formula  symmetry  method  result
monoclinic Sc8P3S4  C2/m  r2SCAN meta-GGA  mean interband ε″ (800–2500 nm) 26
Rh5AuZn6  Immm  r2SCAN meta-GGA  imaginary dielectric function ε2 (interband only) at 3 eV 10; imaginary dielectric function ε2 (interband only) at 5 eV 6.3
monoclinic Rh3Pd2B2  C2/m  r2SCAN meta-GGA  absolute value of the nuclear quadrupole coupling constant of boron 0.479 MHz; highest zero-field quadrupole resonance frequency of the B nuclei 0.254 MHz
monoclinic MgHf2Nb3N6  C2/m  r2SCAN meta-GGA  computed band-gap energy 0.00 eV
monoclinic NaTl2In3Cl6  C2/m  r2SCAN+rVV10  principal component of the electric field gradient at the sodium site 1.11 ×10²¹ V/m²; EFG asymmetry (Na) 0.32; absolute value of the nuclear quadrupole coupling constant of sodium 2.78 MHz; highest zero-field quadrupole resonance frequency of the Na nuclei 1.41 MHz; principal component of the electric field gradient at the thallium site 6.43 ×10²¹ V/m²; EFG asymmetry (Tl) 0.16
orthorhombic KNb2PS10  Pca21  r2SCAN+rVV10  shortest P–S bond length 1.98 Å; nearest-neighbour S–S distance 2.02 Å; shortest Nb–S bond length 2.47 Å; shortest K–S bond length 3.25 Å
monoclinic Ag4S2F3  C2/c  r2SCAN meta-GGA  average Bader volume per Ag atom 16.9 Å³; average Bader volume per S atom 19.3 Å³; average Bader volume per F atom 12.5 Å³
cubic LiCu3TiSe4  P-43m  r2SCAN meta-GGA  shortest Ti–Se bond length 2.40 Å; shortest Cu–Se bond length 2.45 Å; shortest Li–Se bond length 2.54 Å
Sr4MgZn  P4/mmm  r2SCAN meta-GGA  principal component of the electric field gradient at the magnesium site 0.11 ×10²¹ V/m²; EFG asymmetry (Mg) 0.00; absolute value of the nuclear quadrupole coupling constant of magnesium 0.532 MHz; highest zero-field quadrupole resonance frequency of the Mg nuclei 0.160 MHz; principal component of the electric field gradient at the zinc site 0.44 ×10²¹ V/m²; EFG asymmetry (Zn) 0.00
Rh3SnH  Pm-3m  r2SCAN meta-GGA  formation energy -0.30 eV atom⁻¹
Nb14FeIr  P4/mmm  r2SCAN meta-GGA  ρλ figure of merit along the worst transport axis 8.37 ×10⁻¹⁶ Ω m²; transport spin polarization Pt -14 %
tetragonal LuHfH4  P4/mmm  r2SCAN meta-GGA  principal component of the electric field gradient at the lutetium site -1.27 ×10²¹ V/m²; EFG asymmetry (Lu) 0.00; absolute value of the nuclear quadrupole coupling constant of lutetium 107 MHz; highest zero-field quadrupole resonance frequency of the Lu nuclei 22.9 MHz; principal component of the electric field gradient at the hafnium site 0.08 ×10²¹ V/m²; EFG asymmetry (Hf) 0.00
tetragonal Pd2ZrAl  P4/mmm  r2SCAN meta-GGA  net spin moment 0.12 Bohr magnetons per atom
CrHfTaO6  P42nm  r2SCAN+U  shear modulus μ 111 GPa; Young modulus 287 GPa; Poisson ratio (ν) 0.29; theoretical density 8.19 g/cm3; bulk modulus B 228 GPa; elastic anisotropy index Aᵁ 1.5
Na2HI  P4/nmm  r2SCAN meta-GGA  electron effective mass in the ab plane 0.51 m_0; electron mass parallel to the c-axis 0.53 m_0
tetragonal Fr3RbS2  P-4m2  r2SCAN+rVV10  E_above_hull 28 meV per atom; theoretical density 5.07 g/cm3; DFT+SOC formation energy -1.176 eV atom⁻¹
tetragonal Rh2ZrSn  I4/mmm  r2SCAN meta-GGA  mean interband ε″ (800–2500 nm) 18
monoclinic Sr2Ag2NpS5  C2/m  r2SCAN meta-GGA  ΔE to next VB (same spin) 0.10 eV
RhZn5  P-62m  r2SCAN meta-GGA  average Bader volume per Rh atom 17.9 Å³; average Bader volume per Zn atom 12.8 Å³
rhombohedral Hf3Co8Pd  R3m  r2SCAN meta-GGA  hafnium 5d occupation number per atom 3.2; barycentre of the filled part of the Hf 5d band referenced to the Fermi energy -2.84 eV; cobalt 3d occupation number per atom 7.8; barycentre of the filled part of the Co 3d band referenced to the Fermi energy -2.66 eV; palladium 4d occupation number per atom 9.3; barycentre of the filled part of the Pd 4d band referenced to the Fermi energy -3.45 eV
tetragonal ordered HfFeIrGa0.5Al0.5  P-4m2  r2SCAN meta-GGA  volume per atom 14.5 Å3/atom
double perovskite Y2CoRuO6  -  r2SCAN+U  linear pressure coefficient of Eg -0.3 meV/GPa; computed ∂Eg/∂(ln V) 0.06 eV; computed direct-gap volume deformation potential aV -0.10 eV; volume scaling exponent of the magnetic moment 0.17; bulk modulus B 179 GPa
triclinic Ag2CuAuF6  P-1  r2SCAN meta-GGA  E_above_hull 68 meV per atom; E_coh 3.15 eV atom⁻¹; theoretical density 7.21 g/cm3; DFT+SOC formation energy -1.317 eV atom⁻¹
cubic Ca6Si2NF  Fm-3m  r2SCAN meta-GGA  formation energy -1.24 eV atom⁻¹